DFT results

trigonal Cs3Cu2MnBr8 in No. 164; r²SCAN+U+rVV10; copper electric field gradient (Vzz) -5.36 ×10²¹ V/m²; Cu quadrupolar asymmetry parameter ηQ 0.00; magnitude of the Cu quadrupole coupling constant 28.5 MHz; highest ν_NQR(Cu) 14.3 MHz; manganese electric field gradient (Vzz) -0.53 ×10²¹ V/m²; Mn quadrupolar asymmetry parameter ηQ 0.00
1T-RhTe2 in P-3m1; r²SCAN+rVV10; resistivity–mean free path product along the worst axis 19.4 ×10⁻¹⁶ Ω m²
trigonal Sr2Au6In in No. 164; r²SCAN; D(EF) with spin-orbit interaction 0.34 per eV per atom
Mn2ZrNbO8 in Cmmm; r²SCAN+U; net magnetization 0.00 μB/atom